DFT results

We ran revTPSS on the (010) surface of orthorhombic KCNS (9.9 Å thick) and found that its calculated minimum direct energy gap is 4.491 eV.